Computed values

Within DD-r2SCANH, a germanium-for-tungsten substitution (Ge_W) (site 2 of 2) in monoclinic tungstic oxide [P21/c, monoclinic] (1 out of 8) is found to have a computed widest band gap in the vicinity of the Fermi level of 2.895 eV, a computed occupied-unoccupied gap of 2.895 eV, a M_tot per cell of 2 μ_B and a largest on-site spin moment of 0.801 μ_B. When undoped WO3 (P21/c) is measured, the band gap is 2.8 eV (approximate).